With PBEsol, we obtain for monoclinic As2STe2 in Cm a shortest distance between two atoms of 2.273 Å.
With HSE06, we obtain for YScAl2O6 in R32 a calculated band gap of 5.79 eV.
With r2SCAN, we obtain for neutral antisite Al on the La sublattice (Al(La)) in tetragonal LaAlSi in I4_1md (supercell size: 30 atoms) a calculated gap between filled and empty levels of 0.000 eV.
With LDA, we obtain for a 2D sheet of r-boron nitride (1-layer-thick film) an electron effective mass of 0.92 electron masses.